Computed values

- C10H13AgO2S2 (P-1, triclinic): r²SCAN+rVV10 m_e* at 11° from a 3.4 mₑ, electron effective mass at 12° from [1−1−1] 4.1 mₑ, effective electron mass at 16° to the b* axis 25 mₑ